Calculated properties

clean Mo(110) surface, surface Mo atom (bonded to 10 Mo, and to F of the adsorbate; 0.1 Å above the adsorbate-free surface's top heavy atom) beside intact adsorbed HF, surface concentration Γ = 0.89 nm⁻² by r2SCAN on r2SCAN+rVV10 geometries (remark: at best metastable, as a reacted form is lower) -> Bader charge of Mo (ground state) 0.10 e, Bader charge of Mo (with the core hole, counting its charge) -0.32 e